First-principles data

An In atom (neighbours O at 2.04, 2.12, 2.22, 2.28 and 2.48 Å; nearest metal Ga at 2.99 Å; 2.04 Å from the defect) with the most spin in its sphere at an O vacancy (charge +1; the missing O was bonded to 2 In and 2 Zn; nearest metals Zn at 1.8 Å, In at 2.0 Å, Zn at 2.1 Å, In at 2.4 Å and Ga at 3.4 Å) in InGaZnO₄ quenched into the amorphous state at 270 K ps⁻¹ was studied in r2SCAN meta-GGA (remark: a learned potential made the glass; it may ionize in a larger cell; this form is never the stable one in HSE06), where its net s spin on the atom (in its PAW sphere) equals 0.074 electrons, its net p spin on the atom (in its PAW sphere) equals 0.044 electrons and its net d spin on the atom (in its PAW sphere) equals 0.005 electrons.